Computed values

Compound & Space group & Theory & V/N [Å³/atom] \\
\hline
TiNb3B4 & Cm & HSE06 hybrid DFT & 11.1 \\
Hf1 Mg1 O6 Sc2 & R-3 & HSEsol & 11.9 \\
As3 B2 Ga1 In1 Sb1 & Cm & PET-OMAD-S (machine-learned potential) & 19.9 \\
In1 La1 Se2 & R3m & r2SCAN meta-GGA & 32.3 \\